DFT results

freestanding 1T-ZrSe2 monolayer with one In adatom by rev-vdW-DF2 (remark: depends on the cell's size; not checked against measurements) -> binding energy of the free neutral atom to the sheet (positive if bound) 2.50 eV
freestanding 1T-PtSe2 monolayer with one Y adatom by r2SCAN+rVV10 (remark: depends on the cell's size; the same atoms are lower as another defect; not checked against measurements) -> binding energy of the free neutral atom to the sheet (positive if bound) 4.97 eV
H_i (within the layer) in free-standing single-layer GaSe by HSE06 (remark: not checked against measurements) -> binding energy of the free neutral atom to the sheet (positive if bound) 0.60 eV